At the r2SCAN+rVV10 level, S₄Sr₃Y (space group Cmmm, No. 65) shows a R(450 nm) of 10 %, a R(550 nm) of 6 %, a R(633 nm) of 3 % and a R(650 nm) of 3 %.
According to r2SCAN, CsNa2Cu3P2 (space group R-3m) has a mean atomic volume of 23 Å³/atom.
According to r2SCAN+rVV10, C15H13FN2S (space group P-1) has a calculated direct gap E_g^dir of 2.89 eV.
At the r2SCAN+rVV10 level, AuSb₂Te (space group R3̄m, No. 166) shows an interband ε_2 at 0.5 eV of 116, an interband ε_2 at 0.75 eV of 69, an interband ε_2 at 1 eV of 52, an interband ε_2 at 1.25 eV of 40, an interband ε_2 at 1.5 eV of 25 and an interband ε_2 at 2 eV of 11.
According to r2SCAN, Ga₂Mg₈Pt (space group C2/m, No. 12) has a ħω_p (intraband, unscreened) of 5.02 eV, a minimum Drude plasma frequency over polarization directions of 4.49 eV, a lowest plasmon frequency of 12.50 eV, a quasi-static Q_LSPR (−ε_1/ε_2) at 633 nm of 0.48, a solar absorptance of an opaque sample of 29 % and a T_vis of a 10 nm film of 14 %.
At the r2SCAN level, BiCu2S3 (space group Fdd2) shows a mean atomic volume of 21 Å³/atom.
According to r2SCAN + SOC, Ag₄O₅Te (space group I4/m, No. 87) has a valence-band spin-splitting energy of 0.00 meV, a linear-in-k valence-band spin-splitting parameter of 0.00 eV Å, a spin-splitting energy ΔE (CB) of 0.00 meV and a spin-splitting strength α in the conduction band of 0.00 eV Å.
According to HSE06, Br₈NaNpTl₂ (space group P2/m, No. 10) has a calculated band-gap energy of 0.2 eV.
At the r2SCAN+rVV10 shifted to the HSE06 gap level, AlP₃Sr₃ (space group Pnma, No. 62) shows a refractive index along the a axis at 589 nm of 3.11, a RI at 589 nm (along b) of 3.26 and a refractive index along the c axis at 589 nm of 3.12.
At the HSE06 level, Cl₆MgNi₂ (space group C2/m, No. 12) shows a calculated band-gap energy of 4.4 eV.
At the r2SCAN+U level, MnMoO₆Sr₂ (space group C2/c, No. 15) shows a net magnetization of 0.0 μB per atom.
At the r2SCAN+rVV10 shifted to the HSE06 gap level, Br₄KTl₃ (space group Cmmm, No. 65) shows a refractive index along the a axis at 589 nm of 2.16, a RI at 589 nm (along b) of 2.16 and a refractive index along the c axis at 589 nm of 2.15.
At the r2SCAN level, gamma-H₂Mg shows an elastic stiffness constant C44 of 36.6 GPa, an elastic stiffness constant C55 of 40.5 GPa and an elastic stiffness constant C66 of 42.3 GPa.
According to r2SCAN, Ra2GdTaO6 (space group Fm-3m) has a highest zero-field quadrupole resonance frequency of the O nuclei of 0.072 MHz.
At the r2SCAN level, As₄La₂PdRh₃ (space group P4̄m2, No. 115) shows a lanthanum 5d occupation number per atom of 2.2, a mean energy of the filled lanthanum 5d states measured from the Fermi level of -2.72 eV, a lanthanum 4f occupation number per atom of 0.2, a mean energy of the filled lanthanum 4f states measured from the Fermi level of -1.93 eV, a rhodium 4d occupation number per atom of 8.3 and a mean energy of the filled rhodium 4d states measured from the Fermi level of -2.83 eV.
According to r2SCAN, Cr₂RuV (space group F4̄3m, No. 216) has an ω_p of 3.21 eV, an RMS Fermi velocity of 2.45 ×10⁵ m/s, a product of resistivity and mean free path of 13.0 ×10⁻¹⁶ Ω m² and a degree of transport spin polarisation of 35 %.